compound  symmetry  system  functional  adsorption energy of CO by r2SCAN [eV]
RhSb  Pnma  (011) surface  r2SCAN meta-GGA  -1.18
trigonal C₃Hf₂Ti  #164  (101̄2) surface  r2SCAN meta-GGA  -1.739
rhombohedral C₂HfTa  #166  (101̄4) surface, slab: large  r2SCAN meta-GGA  -0.802
Ni4Ga3Si  R3  -  r2SCAN meta-GGA  -1.71
monoclinic Bi₄S₉Sb₂  #15  (112̄) surface, slab: large  r2SCAN meta-GGA  -0.11
monoclinic Ge₂LaPt₂  #14  (001) surface  r2SCAN meta-GGA  -1.199
cubic HfIr₂Mg  #225  (110) surface  r2SCAN meta-GGA  -2.483
tetragonal BeCu₂GeTe₄  #82  (100) surface  r2SCAN meta-GGA  -1.17